When the reaction Si-H* + ZrCl4 → Si-Cl* + ZrHCl3 (ligand's swap with surface hydrogen) on Si(100)-2×1 fully terminated by H–Si–Si–H dimers (slab area 1.18 nm² per cell) is calculated with transition-state theory on HSE06-D3(BJ)//r2SCAN+rVV10 with a ωB97M-V cluster correction (remark: not checked against measurements; the products lie above the transition state), the common logarithm of the rate coefficient in s⁻¹ for reaction from the adsorbed state at T = 300 °C is 1.8 and the common logarithm of the rate coefficient in s⁻¹ for reaction from the adsorbed state at T = 400 °C is 3.3.

When the reaction SiHCl* → SiH* + Cl* (decomposition of an adsorbed fragment; the group's Cl moves to a surface Ge atom that is three or more bonds from its site) bridging neighbouring atoms of two dimers in one row (Ge and Ge) on otherwise clean silicon (001)-(2×1) surface whose top atomic layer is germanium (periodic surface cell, 2.36 nm²) is calculated with transition-state theory on RPBE//r2SCAN+rVV10 (remark: r2SCAN+rVV10 missed its lab check on barriers; a state with two lone dangling bonds may have a lower, spin-polarized form), the log₁₀ of the first-order rate constant for crossing the barrier from the start of the path, in s⁻¹, at 400 °C is 5.6, the log₁₀ of the first-order rate constant for crossing the barrier from the start of the path, in s⁻¹, at 600 °C is 7.3, the log₁₀ of the first-order rate constant for crossing the barrier from the start of the path, in s⁻¹, at 800 °C is 8.3 and the log₁₀ of the first-order rate constant for crossing the barrier from the start of the path, in s⁻¹, at 1000 °C is 9.1.

When the reaction C (adatom) + Si (top layer) → C (top layer) + Si (adatom) (an adatom's exchange into the top layer) on clean Si(001)-(2×1) under +1.5% biaxial strain (periodic surface cell, 2.44 nm²) is calculated with transition-state theory on RPBE//r2SCAN+rVV10 (remark: not checked against measurements; a bare dimer is flat rather than buckled in some state; on this stretched face a flat dimer may be lower), the log₁₀ of the first-order rate constant for crossing the barrier from the start of the path, in s⁻¹, at 400 °C is 7.5, the log₁₀ of the first-order rate constant for crossing the barrier from the start of the path, in s⁻¹, at 600 °C is 8.8, the log₁₀ of the first-order rate constant for crossing the barrier from the start of the path, in s⁻¹, at 800 °C is 9.6 and the log₁₀ of the first-order rate constant for crossing the barrier from the start of the path, in s⁻¹, at 1000 °C is 10.1.

When the reaction N-H* + Ru(EtCp)2 → N-Ru(EtCp)* + EtCpH (first ligand exchange) on β-Si₃N₄(0001) surface with 6.0 NH₂/nm² and 6.0 NH/nm² (periodic surface cell, 1.50 nm²) is calculated with transition-state theory on rev-vdW-DF2//r2SCAN+rVV10 (remark: r2SCAN+rVV10 missed its lab check on barriers), the log10 of the rate coefficient in s⁻¹ for crossing the barrier out of the adsorbed state at 100 °C is -24.3, the log10 of the rate coefficient in s⁻¹ for crossing the barrier out of the adsorbed state at 200 °C is -16.5, the log10 of the rate coefficient in s⁻¹ for crossing the barrier out of the adsorbed state at 300 °C is -11.4 and the log10 of the rate coefficient in s⁻¹ for crossing the barrier out of the adsorbed state at 400 °C is -7.9.

When the etch step (*O)2SiF2 + H2O(g) + H2O(g) → (*O)SiF2(OH) + *OH + H2O(g) (H2O breaking the Si-O back bond, with a second H2O as the proton's relay) on low-quartz SiO₂ (0001) surface covered with geminal silanols at 9.7 OH groups per nm² (supercell cross-section 1.44 nm²) is calculated with transition-state theory on HSE06-D3(BJ)//r2SCAN+rVV10 (remark: r2SCAN+rVV10 missed its lab check on barriers), the common logarithm of the rate coefficient in s⁻¹ for crossing the barrier from the adsorbed state at 25 °C is -14.7, the common logarithm of the rate coefficient in s⁻¹ for crossing the barrier from the adsorbed state at 250 °C is -4.3 and the common logarithm of the rate coefficient in s⁻¹ for crossing the barrier from the adsorbed state at 600 °C is 1.1.

We ran transition-state theory on rev-vdW-DF2//r2SCAN+rVV10 on the etch step *Ti + *F → TiF(g) (the Ti is an adatom, and takes F from the terrace) on Ti(0001) with a terrace F density of 0.8 per nm² (1.19 nm^2 surface supercell) (remark: not checked against measurements; a higher saddle may lie on the way; its electronic state is in doubt; r2SCAN+rVV10's magnetism here may be an artefact; the products lie above the transition state) and found that its decimal logarithm of the rate constant for surmounting the barrier (s⁻¹) at T = 25 °C is 4.8, its decimal logarithm of the rate constant for surmounting the barrier (s⁻¹) at T = 250 °C is 8.2 and its decimal logarithm of the rate constant for surmounting the barrier (s⁻¹) at T = 600 °C is 10.0.

When the reaction O-H* + AlMe2(OiPr) → O-AlMe(OiPr)* + CH4 (first ligand exchange) on hydroxylated monoclinic HfO2(001), with 7.6 bridging OH per nm² (1.06 nm² cell) is calculated with transition-state theory on RPBE//r2SCAN+rVV10 (remark: r2SCAN+rVV10 missed its lab check on barriers), the common logarithm of the rate coefficient in s⁻¹ for reaction from the adsorbed state at T = 100 °C is 6.3, the common logarithm of the rate coefficient in s⁻¹ for reaction from the adsorbed state at T = 200 °C is 7.8, the common logarithm of the rate coefficient in s⁻¹ for reaction from the adsorbed state at T = 300 °C is 8.8 and the common logarithm of the rate coefficient in s⁻¹ for reaction from the adsorbed state at T = 400 °C is 9.5.